Formula & Symmetry & System & Method & Result \\
\hline
CoAl₁₋ₓGaₓ (x = 0.767) & Pm3̄m, #221 & disordered solid solution & DFT (r2SCAN) & mean nearest neighbour distances (Co–Al) 2.47 Å; mean nearest neighbour distances (Co–Ga) 2.47 Å \\
Ba2Sc2(B2O5)(BO3)2 & C2/c & self-trapped hole & DFT (r2SCAN) & trapping energy 0.71 eV; level above valence band 2.04 eV; distortion energy 1.33 eV; hopping barrier 0.31 eV \\
Y₂AlCrO₆ (010) & P2₁/c, #14 & top layer 2 O, then Y, from the bulk band edges & hybrid DFT (HSE06) & ionization potential 6.67 eV \\
C₂H₃CuN₄S (100) & P2₁/c, #14 & top layer H (out of CH), then C (out of CH) and 2 H & r²SCAN+rVV10 & cleavage energy 21.8 meV/Å²; tensile surface stress averaged over directions 0.2 N/m \\